Calculated properties

compound & symmetry & functional & result \\
\hline
rhombohedral Ag$_{3}$TeI & #146 & r²SCAN+rVV10 & average QTAIM atomic volume of Ag 21.1 Å^3; average QTAIM atomic volume of Te 31.5 Å^3; average QTAIM atomic volume of I 36.4 Å^3 \\
monoclinic KNa$_{2}$PO$_{3}$S & #8 & r2SCAN meta-GGA & average QTAIM atomic volume of K 20.2 Å^3; average QTAIM atomic volume of Na 9.0 Å^3; average QTAIM atomic volume of P 4.3 Å^3; average QTAIM atomic volume of O 18.3 Å^3; average QTAIM atomic volume of S 33.7 Å^3 \\
LaPtGa6 & P4/mmm & r2SCAN meta-GGA & average QTAIM atomic volume of La 23.0 Å^3; average QTAIM atomic volume of Pt 23.3 Å^3; average QTAIM atomic volume of Ga 17.6 Å^3 \\
cubic Cd$_{3}$BeS$_{4}$ & #215 & r2SCAN meta-GGA & average QTAIM atomic volume of Cd 20.2 Å^3; average QTAIM atomic volume of Be 2.2 Å^3; average QTAIM atomic volume of S 28.6 Å^3 \\
tetragonal TaAu$_{4}$ & #139 & r2SCAN meta-GGA & average QTAIM atomic volume of Ta 14.1 Å^3; average QTAIM atomic volume of Au 18.3 Å^3 \\
tetragonal Ba$_{2}$InUO$_{6}$ & #87 & r²SCAN+U & average QTAIM atomic volume of Ba 23.3 Å^3; average QTAIM atomic volume of In 11.4 Å^3; average QTAIM atomic volume of U 14.7 Å^3; average QTAIM atomic volume of O 14.1 Å^3 \\
Ca4GeBr4 & C2/m & r²SCAN+rVV10 & average QTAIM atomic volume of Ca 14.8 Å^3; average QTAIM atomic volume of Ge 44.7 Å^3; average QTAIM atomic volume of Br 41.0 Å^3 \\
KAuTe & P63/mmc & r²SCAN+rVV10 & average QTAIM atomic volume of K 20.9 Å^3; average QTAIM atomic volume of Au 31.8 Å^3; average QTAIM atomic volume of Te 38.4 Å^3 \\
hexagonal CaRh$_{6}$GeAs$_{3}$ & #187 & r2SCAN meta-GGA & average QTAIM atomic volume of Ca 12.4 Å^3; average QTAIM atomic volume of Rh 16.2 Å^3; average QTAIM atomic volume of Ge 11.6 Å^3; average QTAIM atomic volume of As 16.2 Å^3 \\
Ca2Cu3O5 & Cmmm & r2SCAN meta-GGA & average QTAIM atomic volume of Ca 11.3 Å^3; average QTAIM atomic volume of Cu 11.1 Å^3; average QTAIM atomic volume of O 12.3 Å^3 \\
hexagonal ZrCo$_{6}$Ge$_{6}$ & #191 & r2SCAN meta-GGA & average QTAIM atomic volume of Zr 13.2 Å^3; average QTAIM atomic volume of Co 11.3 Å^3; average QTAIM atomic volume of Ge 14.5 Å^3 \\
orthorhombic CaPb$_{2}$PtO$_{6}$ & #65 & r2SCAN meta-GGA & average QTAIM atomic volume of Ca 12.0 Å^3; average QTAIM atomic volume of Pb 14.9 Å^3; average QTAIM atomic volume of Pt 19.4 Å^3; average QTAIM atomic volume of O 13.3 Å^3 \\
monoclinic Mn & #12 & r2SCAN meta-GGA & average QTAIM atomic volume of Mn 14.7 Å^3 \\
Ir4AgB3 & Pmmm & r2SCAN meta-GGA & average QTAIM atomic volume of Ir 15.5 Å^3; average QTAIM atomic volume of Ag 15.3 Å^3; average QTAIM atomic volume of B 6.0 Å^3 \\
trigonal Co$_{2}$Al$_{2}$Si & #164 & r2SCAN meta-GGA & average QTAIM atomic volume of Co 18.4 Å^3; average QTAIM atomic volume of Al 6.5 Å^3; average QTAIM atomic volume of Si 13.5 Å^3 \\
La3Ga5HfO14 & P321 & r2SCAN meta-GGA & average QTAIM atomic volume of La 18.9 Å^3; average QTAIM atomic volume of Ga 8.4 Å^3; average QTAIM atomic volume of Hf 9.9 Å^3; average QTAIM atomic volume of O 14.2 Å^3 \\